{"compound": "CuAlSe2 (copper aluminum diselenide)", "space_group": "R3m", "system": "(11-20) slab, 7.9 Å film", "method": "GGA-PBEsol", "ionisation energy [eV]": 5.25}
{"compound": "ordered In0.2Ga0.8P0.4Sb0.6", "space_group": "R3m", "method": "SG4", "remark": "doubtful: it includes the strain energy of another functional's geometry", "ΔHf [eV/atom]": -0.11}
{"compound": "BaTaRhO6 (barium tantalum rhodium oxide)", "space_group": "P312", "method": "GGA-PBEsol", "volume [Å3/atom]": 15.1}
{"compound": "Pb5Se4Te", "space_group": "I4/mmm", "method": "BEEF-vdW", "remark": "doubtful: it includes the strain energy of another functional's geometry", "ΔHf [eV/atom]": -0.54}
{"compound": "intermetallic Pd4Au3", "system": "(001)-oriented film, about 10 Å thick ({110} on the underlying cubic axes), with Pt for the outermost Pd", "method": "GGA-PBEsol", "work function [eV]": 5.31}
{"compound": "intermetallic Sc4IrCo2", "space_group": "R-3m", "system": "(0001) slab, 14.2 Å film", "method": "GGA-PBEsol", "electronic DOS in a window of about ±0.2 eV centered on the Fermi energy [states/eV per atom]": 0.599}
{"compound": "half-Heusler TiPtGe", "method": "RS-DDH", "computed widest band gap in the vicinity of the Fermi level [eV]": 1.260, "computed HOMO-LUMO energy gap ΔEHL [eV]": 1.260}
{"compound": "BiSb2GaTe6", "space_group": "Cm", "system": "neutral Te-site vacancy (site 5 of 6), 30-atom cell", "method": "HSE06", "remark": "doubtful: the average over energy may be far from the value at the Fermi level itself, and can even change the other way", "electronic DOS in a window of about ±0.4 eV centered on the Fermi energy [states/eV per atom]": 0.141}